DFT results

4H-SiC (P63mc), O on C's site next to S on C's site, in its lowest form at each charge by hybrid DFT (HSE06) (remark: its two charges lie on unlike sites or axes; a charge isn't stable at this strain; not checked against measurements) => (+1/0) charge transition level above the VBM at -2% biaxial strain in the (001) plane 3.215 eV, (+1/0) charge transition level above the VBM at +2% biaxial strain in the (001) plane 2.317 eV